Relaxed structures from a DFT study of the etch step (*Si)2(*SiH)Si• + C2F6(g) → (*Si)2(*SiH)SiF + CF3(CF2)(g) (the dangling bond taking F from C2F6) on Si(100)-(2×1), with one H on each dimer atom

They can include metastable forms, forms that only their symmetry keeps from distorting, and reference structures, such as a clean host or a free molecule. Many lattices were held, and may come from another functional. Learned potentials proposed many of the starting structures, and made any amorphous part.

A slab (2 C, 6 F, 23 H and 56 Si atoms, net moment 1 μB), relaxed in r2SCAN+rVV10 with the first 32 atoms held:
87
Lattice="10.8715 0 0 0 10.8715 0 0 0 27.5" pbc="T T F"
H 0.806 0.806 6.005
H 6.239 0.804 6
H 1.912 1.912 6.005
H 7.35 1.914 6
H 3.524 3.524 6.005
H 8.957 3.522 6
H 4.63 4.63 6.005
H 10.068 4.632 6
H 0.804 6.239 6
H 6.242 6.242 6.005
H 7.348 7.348 6.005
H 1.914 7.35 6
H 3.522 8.957 6
H 8.959 8.959 6.005
H 4.632 10.068 6
H 10.066 10.066 6.005
Si 0 0 6.928
Si 5.436 0 6.928
Si 2.718 2.718 6.928
Si 8.154 2.718 6.928
Si 0 5.436 6.928
Si 5.436 5.436 6.928
Si 2.718 8.154 6.928
Si 8.154 8.154 6.928
Si 4.077 1.359 8.287
Si 9.513 1.359 8.287
Si 1.359 4.077 8.287
Si 6.795 4.077 8.287
Si 4.077 6.795 8.287
Si 9.513 6.795 8.287
Si 1.359 9.513 8.287
Si 6.795 9.513 8.287
Si 8.13 0.024 9.642
Si 5.457 2.697 9.644
Si 10.851 2.739 9.641
Si 8.179 5.411 9.639
Si 2.694 5.46 9.642
Si 0.023 8.13 9.641
Si 5.414 8.174 9.641
Si 2.743 10.846 9.64
Si 1.361 1.355 10.913
Si 4.074 4.08 10.918
Si 6.798 6.792 10.912
Si 9.513 9.513 10.913
Si 6.794 1.36 11.081
Si 9.514 4.075 11.077
Si 1.358 6.796 11.082
Si 4.078 9.51 11.078
Si 2.717 2.719 12.23
Si 5.437 5.435 12.23
Si 8.152 8.154 12.224
Si 0.003 10.869 12.227
Si 8.158 2.719 12.479
Si 10.867 5.438 12.479
Si 2.715 8.157 12.481
Si 5.435 10.868 12.478
Si 9.591 1.28 13.715
Si 4 1.431 13.715
Si 1.424 4.003 13.718
Si 6.724 4.154 13.718
Si 4.152 6.727 13.718
Si 9.432 6.874 13.718
Si 6.871 9.435 13.717
Si 1.282 9.591 13.726
Si 2.211 0.513 14.938
Si 0.503 2.21 14.937
Si 4.938 3.215 14.929
Si 3.244 4.909 14.88
Si 7.644 5.945 14.939
Si 5.942 7.649 14.939
Si 10.361 8.661 14.937
Si 8.66 10.365 14.934
H 2.594 0.149 16.333
H 0.122 2.585 16.33
H 5.314 2.837 16.322
H 8.024 5.569 16.333
H 5.56 8.027 16.332
H 10.727 8.279 16.332
H 8.281 10.745 16.326
F 1.83 6.285 18.036
F 1.936 9.026 18.117
F 0.083 7.162 18.983
C 1.394 6.952 19.106
C 2.135 8.304 19.221
F 3.442 8.093 19.373
F 1.617 6.22 20.198
F 1.677 8.982 20.273

A slab (2 C, 6 F, 23 H and 56 Si atoms, net moment 1 μB), relaxed in r2SCAN+rVV10 with the first 32 atoms held:
87
Lattice="10.8715 0 0 0 10.8715 0 0 0 27.5" pbc="T T F"
H 0.806 0.806 6.005
H 6.239 0.804 6
H 1.912 1.912 6.005
H 7.35 1.914 6
H 3.524 3.524 6.005
H 8.957 3.522 6
H 4.63 4.63 6.005
H 10.068 4.632 6
H 0.804 6.239 6
H 6.242 6.242 6.005
H 7.348 7.348 6.005
H 1.914 7.35 6
H 3.522 8.957 6
H 8.959 8.959 6.005
H 4.632 10.068 6
H 10.066 10.066 6.005
Si 0 0 6.928
Si 5.436 0 6.928
Si 2.718 2.718 6.928
Si 8.154 2.718 6.928
Si 0 5.436 6.928
Si 5.436 5.436 6.928
Si 2.718 8.154 6.928
Si 8.154 8.154 6.928
Si 4.077 1.359 8.287
Si 9.513 1.359 8.287
Si 1.359 4.077 8.287
Si 6.795 4.077 8.287
Si 4.077 6.795 8.287
Si 9.513 6.795 8.287
Si 1.359 9.513 8.287
Si 6.795 9.513 8.287
Si 8.132 0.022 9.641
Si 5.46 2.694 9.642
Si 10.849 2.741 9.641
Si 8.174 5.413 9.642
Si 2.695 5.459 9.642
Si 0.025 8.13 9.641
Si 5.411 8.176 9.641
Si 2.741 10.849 9.641
Si 1.359 1.359 10.915
Si 4.078 4.076 10.913
Si 6.789 6.793 10.916
Si 9.515 9.511 10.913
Si 6.796 1.357 11.081
Si 9.512 4.077 11.077
Si 1.361 6.795 11.082
Si 4.074 9.51 11.079
Si 2.725 2.714 12.229
Si 5.432 5.43 12.236
Si 8.155 8.15 12.222
Si 0.004 10.868 12.229
Si 8.161 2.715 12.477
Si 10.869 5.437 12.477
Si 2.717 8.155 12.486
Si 5.436 10.864 12.475
Si 9.594 1.281 13.717
Si 4.004 1.423 13.717
Si 1.426 3.995 13.714
Si 6.729 4.147 13.717
Si 4.153 6.725 13.732
Si 9.436 6.871 13.717
Si 6.873 9.431 13.71
Si 1.282 9.589 13.728
Si 2.214 0.505 14.945
Si 0.51 2.205 14.941
Si 4.95 3.202 14.927
Si 3.241 4.899 14.908
Si 7.652 5.938 14.938
Si 5.955 7.644 14.94
Si 10.354 8.665 14.936
Si 8.655 10.366 14.928
H 2.595 0.137 16.339
H 0.131 2.589 16.331
H 5.301 2.849 16.334
H 8.032 5.562 16.331
H 5.595 8.035 16.331
H 10.705 8.297 16.335
H 8.276 10.741 16.323
F 2.838 5.253 16.437
F 2.566 8.028 16.874
C 2.736 7.917 18.196
F 0.607 6.875 18.425
F 4.023 7.682 18.456
F 2.412 9.104 18.749
C 1.885 6.799 18.754
F 2.051 6.606 20.052

A slab (2 C, 6 F, 23 H and 56 Si atoms, net moment 1 μB), relaxed in r2SCAN+rVV10 with the first 32 atoms held:
87
Lattice="10.8715 0 0 0 10.8715 0 0 0 27.5" pbc="T T F"
H 0.806 0.806 6.005
H 6.239 0.804 6
H 1.912 1.912 6.005
H 7.35 1.914 6
H 3.524 3.524 6.005
H 8.957 3.522 6
H 4.63 4.63 6.005
H 10.068 4.632 6
H 0.804 6.239 6
H 6.242 6.242 6.005
H 7.348 7.348 6.005
H 1.914 7.35 6
H 3.522 8.957 6
H 8.959 8.959 6.005
H 4.632 10.068 6
H 10.066 10.066 6.005
Si 0 0 6.928
Si 5.436 0 6.928
Si 2.718 2.718 6.928
Si 8.154 2.718 6.928
Si 0 5.436 6.928
Si 5.436 5.436 6.928
Si 2.718 8.154 6.928
Si 8.154 8.154 6.928
Si 4.077 1.359 8.287
Si 9.513 1.359 8.287
Si 1.359 4.077 8.287
Si 6.795 4.077 8.287
Si 4.077 6.795 8.287
Si 9.513 6.795 8.287
Si 1.359 9.513 8.287
Si 6.795 9.513 8.287
Si 8.13 0.024 9.642
Si 5.457 2.697 9.643
Si 10.85 2.74 9.642
Si 8.178 5.411 9.639
Si 2.695 5.459 9.643
Si 0.024 8.13 9.641
Si 5.412 8.176 9.641
Si 2.742 10.847 9.64
Si 1.359 1.355 10.913
Si 4.075 4.079 10.918
Si 6.796 6.794 10.911
Si 9.514 9.513 10.911
Si 6.793 1.36 11.081
Si 9.512 4.076 11.077
Si 1.359 6.796 11.081
Si 4.075 9.51 11.079
Si 2.719 2.715 12.23
Si 5.437 5.436 12.231
Si 8.155 8.153 12.22
Si 0.001 10.869 12.228
Si 8.156 2.719 12.479
Si 10.866 5.44 12.477
Si 2.713 8.158 12.484
Si 5.433 10.869 12.476
Si 9.588 1.281 13.715
Si 3.998 1.427 13.72
Si 1.419 3.998 13.714
Si 6.724 4.154 13.719
Si 4.154 6.73 13.72
Si 9.432 6.873 13.718
Si 6.871 9.435 13.708
Si 1.278 9.591 13.728
Si 2.206 0.509 14.943
Si 0.501 2.208 14.938
Si 4.937 3.215 14.929
Si 3.243 4.902 14.862
Si 7.646 5.944 14.938
Si 5.95 7.652 14.935
Si 10.351 8.667 14.934
Si 8.652 10.368 14.929
H 2.582 0.139 16.34
H 0.122 2.589 16.331
H 5.303 2.85 16.329
H 8.023 5.57 16.333
H 5.589 8.048 16.326
H 10.702 8.296 16.335
H 8.273 10.744 16.323
F 2.709 8.002 16.723
F 1.54 6.427 17.661
C 2.329 7.476 17.891
F 4.268 6.125 18.01
F 1.65 8.392 18.579
C 3.572 7.033 18.698
F 4.35 8.087 18.941
F 3.187 6.497 19.856

A slab (2 C, 6 F, 23 H and 56 Si atoms, net moment 1 μB), relaxed in r2SCAN+rVV10 with the first 32 atoms held:
87
Lattice="10.8715 0 0 0 10.8715 0 0 0 27.5" pbc="T T F"
H 0.806 0.806 6.005
H 6.239 0.804 6
H 1.912 1.912 6.005
H 7.35 1.914 6
H 3.524 3.524 6.005
H 8.957 3.522 6
H 4.63 4.63 6.005
H 10.068 4.632 6
H 0.804 6.239 6
H 6.242 6.242 6.005
H 7.348 7.348 6.005
H 1.914 7.35 6
H 3.522 8.957 6
H 8.959 8.959 6.005
H 4.632 10.068 6
H 10.066 10.066 6.005
Si 0 0 6.928
Si 5.436 0 6.928
Si 2.718 2.718 6.928
Si 8.154 2.718 6.928
Si 0 5.436 6.928
Si 5.436 5.436 6.928
Si 2.718 8.154 6.928
Si 8.154 8.154 6.928
Si 4.077 1.359 8.287
Si 9.513 1.359 8.287
Si 1.359 4.077 8.287
Si 6.795 4.077 8.287
Si 4.077 6.795 8.287
Si 9.513 6.795 8.287
Si 1.359 9.513 8.287
Si 6.795 9.513 8.287
Si 8.13 0.024 9.642
Si 5.456 2.697 9.644
Si 10.85 2.74 9.642
Si 8.178 5.411 9.64
Si 2.695 5.46 9.643
Si 0.024 8.13 9.64
Si 5.412 8.176 9.641
Si 2.742 10.847 9.64
Si 1.359 1.356 10.914
Si 4.075 4.08 10.919
Si 6.795 6.793 10.911
Si 9.515 9.513 10.911
Si 6.793 1.36 11.081
Si 9.513 4.075 11.078
Si 1.36 6.797 11.081
Si 4.075 9.511 11.08
Si 2.719 2.717 12.231
Si 5.435 5.436 12.234
Si 8.155 8.153 12.219
Si 0.002 10.869 12.229
Si 8.155 2.718 12.479
Si 10.868 5.44 12.476
Si 2.714 8.159 12.485
Si 5.433 10.869 12.478
Si 9.589 1.28 13.716
Si 3.999 1.431 13.721
Si 1.422 4.002 13.714
Si 6.723 4.153 13.721
Si 4.153 6.73 13.723
Si 9.433 6.874 13.715
Si 6.874 9.435 13.707
Si 1.279 9.591 13.73
Si 2.206 0.513 14.942
Si 0.501 2.212 14.937
Si 4.934 3.219 14.934
Si 3.237 4.91 14.877
Si 7.649 5.944 14.936
Si 5.954 7.65 14.932
Si 10.354 8.661 14.938
Si 8.655 10.366 14.93
H 2.582 0.152 16.34
H 0.123 2.59 16.33
H 5.304 2.845 16.33
H 8.028 5.574 16.332
H 5.604 8.042 16.327
H 10.708 8.28 16.335
H 8.272 10.744 16.323
F 2.717 8.09 16.656
C 2.837 8.209 17.981
F 4.203 6.285 18.116
F 2.059 6.012 18.341
F 3.857 9.022 18.255
F 1.716 8.734 18.473
C 3.085 6.818 18.611
F 3.21 6.941 19.932

A slab (2 C, 6 F, 23 H and 56 Si atoms, net moment 1 μB), relaxed in r2SCAN+rVV10 with the first 32 atoms held:
87
Lattice="10.8715 0 0 0 10.8715 0 0 0 27.5" pbc="T T F"
H 0.806 0.806 6.005
H 6.239 0.804 6
H 1.912 1.912 6.005
H 7.35 1.914 6
H 3.524 3.524 6.005
H 8.957 3.522 6
H 4.63 4.63 6.005
H 10.068 4.632 6
H 0.804 6.239 6
H 6.242 6.242 6.005
H 7.348 7.348 6.005
H 1.914 7.35 6
H 3.522 8.957 6
H 8.959 8.959 6.005
H 4.632 10.068 6
H 10.066 10.066 6.005
Si 0 0 6.928
Si 5.436 0 6.928
Si 2.718 2.718 6.928
Si 8.154 2.718 6.928
Si 0 5.436 6.928
Si 5.436 5.436 6.928
Si 2.718 8.154 6.928
Si 8.154 8.154 6.928
Si 4.077 1.359 8.287
Si 9.513 1.359 8.287
Si 1.359 4.077 8.287
Si 6.795 4.077 8.287
Si 4.077 6.795 8.287
Si 9.513 6.795 8.287
Si 1.359 9.513 8.287
Si 6.795 9.513 8.287
Si 8.129 0.024 9.642
Si 5.456 2.697 9.644
Si 10.85 2.742 9.642
Si 8.178 5.412 9.641
Si 2.693 5.459 9.642
Si 0.023 8.13 9.641
Si 5.414 8.175 9.642
Si 2.742 10.848 9.64
Si 1.361 1.359 10.912
Si 4.073 4.079 10.918
Si 6.798 6.795 10.914
Si 9.511 9.511 10.912
Si 6.794 1.361 11.081
Si 9.513 4.078 11.08
Si 1.356 6.794 11.082
Si 4.077 9.513 11.078
Si -0.001 0 12.22
Si 2.718 2.718 12.233
Si 5.436 5.436 12.229
Si 8.156 8.152 12.23
Si 8.156 2.721 12.48
Si 10.866 5.44 12.485
Si 2.712 8.158 12.476
Si 5.436 10.87 12.478
Si 9.591 1.281 13.71
Si 4.001 1.431 13.72
Si 1.423 4.001 13.723
Si 6.721 4.156 13.72
Si 4.152 6.732 13.713
Si 9.434 6.875 13.732
Si 6.872 9.438 13.717
Si 1.278 9.593 13.714
Si 2.21 0.504 14.935
Si 0.505 2.2 14.935
Si 4.934 3.222 14.933
Si 3.243 4.917 14.875
Si 7.637 5.948 14.942
Si 5.94 7.654 14.936
Si 10.363 8.671 14.938
Si 8.66 10.371 14.932
H 2.582 0.124 16.33
H 0.12 2.553 16.331
H 5.305 2.853 16.33
H 7.993 5.57 16.341
H 5.56 8.03 16.33
H 10.746 8.317 16.336
H 8.283 10.753 16.325
F 10.862 5.426 16.645
C 10.764 5.346 17.976
F 1.888 4.093 18.132
F 10.016 4.291 18.295
F 2.049 6.257 18.266
F 10.179 6.45 18.437
C 1.304 5.201 18.591
F 1.209 5.124 19.918

A slab (2 C, 6 F, 23 H and 56 Si atoms, net moment 1 μB), relaxed in r2SCAN+rVV10 with the first 32 atoms held:
87
Lattice="10.8715 0 0 0 10.8715 0 0 0 27.5" pbc="T T F"
H 0.806 0.806 6.005
H 6.239 0.804 6
H 1.912 1.912 6.005
H 7.35 1.914 6
H 3.524 3.524 6.005
H 8.957 3.522 6
H 4.63 4.63 6.005
H 10.068 4.632 6
H 0.804 6.239 6
H 6.242 6.242 6.005
H 7.348 7.348 6.005
H 1.914 7.35 6
H 3.522 8.957 6
H 8.959 8.959 6.005
H 4.632 10.068 6
H 10.066 10.066 6.005
Si 0 0 6.928
Si 5.436 0 6.928
Si 2.718 2.718 6.928
Si 8.154 2.718 6.928
Si 0 5.436 6.928
Si 5.436 5.436 6.928
Si 2.718 8.154 6.928
Si 8.154 8.154 6.928
Si 4.077 1.359 8.287
Si 9.513 1.359 8.287
Si 1.359 4.077 8.287
Si 6.795 4.077 8.287
Si 4.077 6.795 8.287
Si 9.513 6.795 8.287
Si 1.359 9.513 8.287
Si 6.795 9.513 8.287
Si 8.129 0.024 9.641
Si 5.457 2.697 9.643
Si 10.85 2.742 9.641
Si 8.178 5.412 9.641
Si 2.694 5.459 9.642
Si 0.023 8.129 9.641
Si 5.413 8.176 9.641
Si 2.742 10.848 9.64
Si 1.36 1.358 10.912
Si 4.074 4.078 10.917
Si 6.797 6.796 10.914
Si 9.511 9.511 10.911
Si 6.794 1.361 11.081
Si 9.514 4.078 11.079
Si 1.357 6.794 11.081
Si 4.077 9.511 11.078
Si 2.719 2.716 12.231
Si 5.437 5.434 12.23
Si 8.155 8.153 12.229
Si -0.001 10.87 12.22
Si 8.156 2.72 12.477
Si 10.867 5.44 12.484
Si 2.713 8.157 12.478
Si 5.435 10.869 12.478
Si 9.59 1.281 13.708
Si 4 1.428 13.719
Si 1.424 3.997 13.72
Si 6.725 4.155 13.718
Si 4.153 6.732 13.716
Si 9.434 6.875 13.729
Si 6.871 9.437 13.716
Si 1.278 9.592 13.716
Si 2.209 0.504 14.936
Si 0.502 2.201 14.935
Si 4.94 3.215 14.93
Si 3.249 4.907 14.869
Si 7.642 5.946 14.941
Si 5.944 7.652 14.938
Si 10.358 8.674 14.936
Si 8.656 10.373 14.931
H 2.583 0.125 16.33
H 0.111 2.559 16.329
H 5.31 2.845 16.328
H 8.007 5.565 16.337
H 5.563 8.029 16.331
H 10.733 8.325 16.336
H 8.281 10.758 16.324
F 0.135 5.47 16.568
C 0.617 5.523 17.814
F 1.396 6.596 17.935
F 1.341 4.429 18.048
F 9.596 6.702 18.587
F 9.534 4.532 18.684
C 10.316 5.604 18.818
F 10.789 5.646 20.063
